DFT results

When Cu2ZnSnSe2S2 (#31) is calculated with PBEsol+D3(BJ) (remark: doubtful: it includes the strain energy of another functional's geometry), the ΔE_mix vs. Pmn21 Cu2ZnSnS4 and Pmn21 Cu2ZnSnSe4 is 7.117 meV/atom.